Formula, Space group, System, Method, Remark, Result
Ba2Ni3O8, C2/m, n-type conduction, HSE06 with spin–orbit coupling, -, maximum PF/τ at 300 K 13 ×10¹⁰ W/(m K² s); maximum PF/τ at 600 K 24 ×10¹⁰ W/(m K² s); maximum PF/τ at 900 K 29 ×10¹⁰ W/(m K² s)
Cs3OCl, Pnma, n-type conduction, HSE06 with spin–orbit coupling, -, maximum PF/τ at 900 K 14 ×10¹⁰ W/(m K² s)
IrP3O9, P-1, holes, r2SCAN with spin–orbit coupling, "The holes are so heavy that they may hop rather than move in bands, which the calculation assumes", maximum PF/τ at 300 K 5.8 ×10¹⁰ W/(m K² s); maximum PF/τ at 600 K 4.7 ×10¹⁰ W/(m K² s); maximum PF/τ at 900 K 3.7 ×10¹⁰ W/(m K² s)
protonated trititanate, C2/m, mobile holes (h⁺), HSE06 with spin–orbit coupling, "The holes are so heavy that they may hop rather than move in bands, which the calculation assumes", maximum PF/τ at 300 K 8.4 ×10¹⁰ W/(m K² s)
Zn5SeS4, P3m1, electrons, HSE06 with spin–orbit coupling, -, maximum PF/τ at 300 K 1.7 ×10¹⁰ W/(m K² s); maximum PF/τ at 600 K 4.2 ×10¹⁰ W/(m K² s); maximum PF/τ at 900 K 7.8 ×10¹⁰ W/(m K² s)
ordered Mg0.9375Zn0.0625O, P4/mmm, mobile holes (h⁺), r2SCAN with spin–orbit coupling, -, maximum PF/τ at 900 K 18 ×10¹⁰ W/(m K² s)
zinc telluride, P63mc, n-type conduction, r2SCAN with spin–orbit coupling, -, maximum PF/τ at 600 K 41 ×10¹⁰ W/(m K² s); maximum PF/τ at 900 K 74 ×10¹⁰ W/(m K² s)
TaVO5, P21/c, holes, r2SCAN with spin–orbit coupling, -, maximum PF/τ at 900 K 21 ×10¹⁰ W/(m K² s)
Sb2Te3, P-3m1, holes, r2SCAN with spin–orbit coupling, "The undoped crystal's own electrons and holes change the coefficient by 10 μV/K or more up to 10¹⁸ per cm³ at 300 K, up to 10¹⁹ at 600 K and up to 10²⁰ at 900 K, and the second set's often at heavier doping and lower temperature too. Those values hang on the gap, and on giving electrons and holes the same relaxation time. r2SCAN usually makes a gap too narrow. HSE06 gives these bands a gap of 0.16 eV", maximum PF/τ at 300 K 17 ×10¹⁰ W/(m K² s); maximum PF/τ at 600 K 45 ×10¹⁰ W/(m K² s); maximum PF/τ at 900 K 80 ×10¹⁰ W/(m K² s)
C3H5LiO2, P21/c, holes, r2SCAN with spin–orbit coupling, "The holes are so heavy that they may hop rather than move in bands, which the calculation assumes", maximum PF/τ at 300 K 3.9 ×10¹⁰ W/(m K² s)
BiMgVO5, P21/c, electrons, HSE06 with spin–orbit coupling, -, maximum PF/τ at 600 K 12 ×10¹⁰ W/(m K² s); maximum PF/τ at 900 K 12 ×10¹⁰ W/(m K² s)
ordered HgTe0.8Se0.2, R3m, n-type conduction, r2SCAN with spin–orbit coupling, "The undoped crystal's own electrons and holes change the coefficient by 10 μV/K or more up to 10¹⁹ per cm³ at 300 K, up to 10¹⁹ at 600 K and up to 10²⁰ at 900 K, and the second set's often at heavier doping and lower temperature too. Those values hang on the overlap, and on giving electrons and holes the same relaxation time. r2SCAN can close a real gap. HSE06 gives these bands no gap", maximum PF/τ at 600 K with a Seebeck coefficient of at least 100 μV/K in magnitude 4.5 ×10¹⁰ W/(m K² s)
LaInF6, Fm-3m, n-type conduction, HSE06 with spin–orbit coupling, -, maximum PF/τ at 300 K 3.4 ×10¹⁰ W/(m K² s); maximum PF/τ at 600 K 9.3 ×10¹⁰ W/(m K² s); maximum PF/τ at 900 K 16 ×10¹⁰ W/(m K² s)
La2MgSnO6, R-3, n-type conduction, HSE06 with spin–orbit coupling, -, maximum PF/τ at 300 K 6.0 ×10¹⁰ W/(m K² s); maximum PF/τ at 600 K 20 ×10¹⁰ W/(m K² s); maximum PF/τ at 900 K 42 ×10¹⁰ W/(m K² s)
BaZnOTe, P63mc, holes, r2SCAN with spin–orbit coupling, -, maximum PF/τ at 900 K with a Seebeck coefficient of at least 100 μV/K in magnitude 17 ×10¹⁰ W/(m K² s)
titanium(IV) carbonate, P21/c, mobile holes (h⁺), HSE06 with spin–orbit coupling, -, maximum PF/τ at 900 K 29 ×10¹⁰ W/(m K² s)
Ba2SiP2, P21/c, mobile holes (h⁺), r2SCAN with spin–orbit coupling, "The undoped crystal's own electrons and holes change the coefficient by 10 μV/K or more up to 10¹⁸ per cm³ at 600 K and up to 10¹⁹ at 900 K, and the second set's often at heavier doping and lower temperature too. Those values, of which some even have their sign reversed, hang on the gap, and on giving electrons and holes the same relaxation time. r2SCAN usually makes a gap too narrow. HSE06 gives these bands a gap of 0.80 eV", maximum PF/τ at 300 K 3.9 ×10¹⁰ W/(m K² s)
sodium indium double tungstate, P2/c, mobile holes (h⁺), r2SCAN with spin–orbit coupling, -, maximum PF/τ at 300 K 11 ×10¹⁰ W/(m K² s); maximum PF/τ at 600 K 15 ×10¹⁰ W/(m K² s); maximum PF/τ at 900 K 16 ×10¹⁰ W/(m K² s)
Ba2WO5, Pnma, mobile holes (h⁺), r2SCAN with spin–orbit coupling, "The holes are so heavy that they may hop rather than move in bands, which the calculation assumes", maximum PF/τ at 300 K 11 ×10¹⁰ W/(m K² s)
yttrium oxytungstate, P2/c, mobile holes (h⁺), HSE06 with spin–orbit coupling, "The holes are so heavy that they may hop rather than move in bands, which the calculation assumes", maximum PF/τ at 300 K 12 ×10¹⁰ W/(m K² s); maximum PF/τ at 600 K 15 ×10¹⁰ W/(m K² s); maximum PF/τ at 900 K 15 ×10¹⁰ W/(m K² s)
In2Ga3As3S3, Pmm2, holes, HSE06 with spin–orbit coupling, -, maximum PF/τ at 300 K with a Seebeck coefficient of at least 100 μV/K in magnitude 5.7 ×10¹⁰ W/(m K² s)
TiMo2Se4S2, P3m1, electrons, r2SCAN with spin–orbit coupling, "The undoped crystal's own electrons and holes change the coefficient by 10 μV/K or more up to 10²¹ per cm³ at 300 K, up to 10²¹ at 600 K and up to 10²¹ at 900 K, and the second set's often at heavier doping and lower temperature too. Those values, of which some even have their sign reversed, hang on the overlap, and on giving electrons and holes the same relaxation time. r2SCAN can close a real gap. HSE06 gives these bands a gap of 0.05 eV", maximum PF/τ at 300 K 5.1 ×10¹⁰ W/(m K² s); maximum PF/τ at 600 K 5.9 ×10¹⁰ W/(m K² s); maximum PF/τ at 900 K 1.4 ×10¹⁰ W/(m K² s)
Ba6Nb2O11, P1, mobile holes (h⁺), r2SCAN with spin–orbit coupling, "The holes are so heavy that they may hop rather than move in bands, which the calculation assumes", maximum PF/τ at 300 K 5.3 ×10¹⁰ W/(m K² s); maximum PF/τ at 600 K 3.9 ×10¹⁰ W/(m K² s); maximum PF/τ at 900 K 3.5 ×10¹⁰ W/(m K² s)
C14H18CdO12S2, P-1, holes, HSE06 with spin–orbit coupling, "The holes are so heavy that they may hop rather than move in bands, which the calculation assumes", maximum PF/τ at 300 K 6.2 ×10¹⁰ W/(m K² s)
Ca5Mo2N7, P-1, n-type conduction, HSE06 with spin–orbit coupling, -, maximum PF/τ at 600 K 17 ×10¹⁰ W/(m K² s); maximum PF/τ at 900 K 21 ×10¹⁰ W/(m K² s)
orthorhombic lanthanum scandium oxide, Pnma, mobile holes (h⁺), r2SCAN with spin–orbit coupling, -, maximum PF/τ at 600 K 28 ×10¹⁰ W/(m K² s)
indium titanate, Pnma, mobile holes (h⁺), r2SCAN with spin–orbit coupling, "The holes are so heavy that they may hop rather than move in bands, which the calculation assumes", maximum PF/τ at 300 K 18 ×10¹⁰ W/(m K² s); maximum PF/τ at 600 K 22 ×10¹⁰ W/(m K² s); maximum PF/τ at 900 K 24 ×10¹⁰ W/(m K² s)
CaScO(AsO4), C2/c, holes, HSE06 with spin–orbit coupling, -, maximum PF/τ at 300 K 31 ×10¹⁰ W/(m K² s); maximum PF/τ at 600 K 47 ×10¹⁰ W/(m K² s); maximum PF/τ at 900 K 50 ×10¹⁰ W/(m K² s)
Ba2CaBi2, Cmc21, mobile holes (h⁺), HSE06 with spin–orbit coupling, -, maximum PF/τ at 300 K with a Seebeck coefficient of at least 100 μV/K in magnitude 4.2 ×10¹⁰ W/(m K² s)
WSe2, P63mc, electrons, HSE06 with spin–orbit coupling, -, maximum PF/τ at 300 K with a Seebeck coefficient of at least 100 μV/K in magnitude 13 ×10¹⁰ W/(m K² s)
InGeTaO6, P-31c, mobile holes (h⁺), r2SCAN with spin–orbit coupling, -, maximum PF/τ at 900 K 36 ×10¹⁰ W/(m K² s)
Zn4InGaO7, P63/mmc, mobile holes (h⁺), HSE06 with spin–orbit coupling, -, maximum PF/τ at 300 K 13 ×10¹⁰ W/(m K² s); maximum PF/τ at 600 K 25 ×10¹⁰ W/(m K² s); maximum PF/τ at 900 K 35 ×10¹⁰ W/(m K² s)